With PET-OMat-S (machine-learned potential), we obtain for Mo6MnFeAl4C4 (Cm) a polycrystalline shear wave velocity of 3.604 km/s and a Debye temperature derived from elastic moduli of 512.2 K.